| formula | system | theory | remark | result |
|---|---|---|---|---|
| hydroxylated (101) face of α-cristobalite (SiO2) bearing 4.9 Q³ silanols per nm² | etch step (*O)3Ge(OH) + HF(g) + H2O(g) → (*O)3GeF + H2O(g) + H2O(g) (HF replacing OH, with H2O as the proton's relay; Ge in place of the reacting Si atom), 1.63 nm² cell | transition-state theory on RPBE//r2SCAN+rVV10 | r2SCAN+rVV10 missed its lab check on barriers; a lower path may exist; the products lie above the transition state | log10 of the rate constant of crossing the barrier in s⁻¹ (from the adsorbed state, 25 °C) -2.3; log10 of the rate constant of crossing the barrier in s⁻¹ (from the adsorbed state, 250 °C) 3.8; log10 of the rate constant of crossing the barrier in s⁻¹ (from the adsorbed state, 600 °C) 7.0 |
| the first intermediate in the aqueous cleavage of the P-O bond of PO(OH)2-OPO(OH)2 (a cluster model of phosphosilicate glass) by HF | 3 further explicit waters, etchant at 1 mol/L, associative path; at this point: adduct | ωB97M-V/SMD//B3LYP-D4 | - | P-O Wiberg bond order (bond to the leaving group) 0.42; intrinsic atomic orbital charge on the central P 2.25 e; intrinsic atomic orbital charge on the leaving O -0.99 e; P-F Wiberg bond order (new bond) 0.51 |